DFT results

the third transition state in the aqueous cleavage of the B-O bond of BF2-OSi(OH)3 (a cluster model of borosilicate glass) by OH⁻ with N(CH3)4⁺, 3 further explicit waters, etchant at 1 mol/L, its parts already together, associative path; at this point: B-O breaks / B3LYP-D4/C-PCM / B–O distance to the leaving group: 1.860 Å / modulus of the imaginary frequency ω_i: 169 cm⁻¹